Computed values

formula; symmetry; case; functional; remark; RPA-calculated mean Li half-cell voltage on discharge to 1.5 V [V]
BiCaO5P; #2; reaction: cathode_Li; the RPA on a reaction (on r²SCAN's orbitals); -; 2.43
calcium iron oxide (Ca2FeO4); #64; -; the RPA on a reaction (on r²SCAN's orbitals, with some energies from r²SCAN); with the correction of another form of a product; 2.27
calcium bismuth oxide (CaBi2O4); #12; -; the RPA on a reaction (on r²SCAN's orbitals, with some energies from r²SCAN+rVV10); from its rivals; 1.95
Cl2Fe2O7P2; #5; reaction: cathode_Li; the RPA on a reaction (on r²SCAN's orbitals, with some energies from r²SCAN); from its rivals; 2.85
beryllium manganese fluoride (BeMnF6); #9; reaction: cathode_Li; the RPA on a reaction (on r²SCAN's orbitals, with some energies from r²SCAN+U); from its rivals and with the correction of another form of a product; 3.52